First-principles data

1. SiO2 glass, reaction Si-O + HCl → Si-Cl + H-O of one molecule with one Si-O bond, for one representative 1.62 Å Si–O bond, attacked Si coordinated by 4 O, leaving O by 2 Si, Si–O–Si angle 140°: rev-vdW-DF2 on r²SCAN+rVV10 geometries (remark: not checked against measurements; a learned potential made the glass) reactant complex energy with respect to the isolated molecule and the empty glass -0.44 eV
2. hydrogenated amorphous silicon carbide (SiC:H) with 42% H (modelled as Si40C44H60), reaction Si-Si + HCl → Si-Cl + H-Si of one molecule with one Si-Si bond, at one 2.39 Å bond picked as typical, with the attacked Si bonded to 2 C and 2 Si, and the leaving Si to 1 H, 2 C and 1 Si at angles of 98°, 116° and 116° to the bond: PBE0-D3(BJ) on r²SCAN+rVV10 geometries (remark: not checked against measurements; the glass is a bond-switching model) reactant complex energy with respect to the isolated molecule and the empty glass 0.06 eV
3. a-SiCN:H with 39 at.% H (modeled as Si36N22C28H54), reaction Si-N + H2S → Si-SH + H-N of one molecule with one Si-N bond, one site chosen for a low TS, d(Si–N) = 1.77 Å, neighbors: 2 N + 2 C (attacked Si), 1 H + 2 Si (leaving N), angles to the bond at N = 116°, 118°: PBE0-D3(BJ) on r²SCAN+rVV10 geometries (remark: not checked against measurements; the glass is a bond-switching model) reactant complex energy with respect to the isolated molecule and the empty glass -0.48 eV
4. Si40O70 model of amorphous SiOₓ with x = 1.75, reaction Si-O + HF → Si-F + H-O of one molecule with one Si-O bond, one site picked for a low-lying product, d(Si–O) = 1.63 Å, ∠Si–O–Si = 139°, attacked Si bound to 4 O, leaving O to 2 Si: r²SCAN+rVV10 (remark: not checked against measurements; the glass is a bond-switching model) reactant complex energy with respect to the isolated molecule and the empty glass -0.47 eV
5. non-crystalline SiO2 with 1 mol of OH per 6 mol of Si (simulation cell Si36O75H6), reaction Si-O + H2 → Si-H + H-O of one molecule with one Si-O bond, one bond selected for low ETS, r = 1.64 Å, CN(attacked Si) = 4 O, CN(leaving O) = 2 Si, θ(Si–O–Si) = 120°: r²SCAN+rVV10 (remark: not checked against measurements; the glass is a bond-switching model) reactant complex energy with respect to the isolated molecule and the empty glass -0.13 eV
6. Si27C18O45H54 model of organosilicate glass (SiCOH) with a methyl-to-silicon ratio of 2:3, reaction Si-O + HBr → Si-Br + H-O of one molecule with one Si-O bond, scission of a representative 1.62 Å bond, with 3 O and 1 C around the attacked silicon and 2 Si subtending 150° at the leaving oxygen: rev-vdW-DF2 on r²SCAN+rVV10 geometries (remark: not checked against measurements; the glass is a bond-switching model) reactant complex energy with respect to the isolated molecule and the empty glass -0.20 eV
7. a-SiBCN (8 at.% H, Si28B24N54C8H10 supercell), reaction Si-C + H2O → Si-OH + H-C of one molecule with one Si-C bond, one bond chosen as representative, 1.9 Å long, coordination 2 N + 2 C at the attacked Si and 2 B + 2 Si at the leaving C, angles to the bond at that C 95°, 115°, 130°: r²SCAN+rVV10 (remark: not checked against measurements; the glass is a bond-switching model; this glass's gap and easiest reactions may be those of defects) reactant complex energy with respect to the isolated molecule and the empty glass -0.29 eV
8. Si4O5N2 glass, reaction Si-N + NH3 → Si-NH2 + H-N of one molecule with one Si-N bond, single site selected for low ETS, d(Si–N) = 1.81 Å, attacked Si bonded to 2 O + 2 N, leaving N to 3 Si, ∠Si–N–Si = 86° and 150° from this bond: r²SCAN on r²SCAN+rVV10 geometries (remark: not checked against measurements; a learned potential made the glass; other bonds change too) reactant complex energy with respect to the isolated molecule and the empty glass -0.72 eV